Magnéli phase V7O13
functional: r2SCAN+U
calculated band gap after filling with lithium: 0.38 eV

Magnéli phase V5O9 [P-1]
functional: r2SCAN+U
calculated band gap after filling with lithium: 0.28 eV